Calculated properties

amorphous sp²-BN, reaction B-N + HF → B-F + H-N of one molecule with one B-N bond, at the bond with the lowest transition state found by PBE0-D3(BJ) on r²SCAN+rVV10 geometries (remark: barely checked against measurements; the glass is a bond-switching model; probably about 0.2 eV too low, to judge by coupled cluster on molecules; the molecule may have easier ways to react) => reaction barrier measured from the molecule's most stable state beside the bond 0.06 eV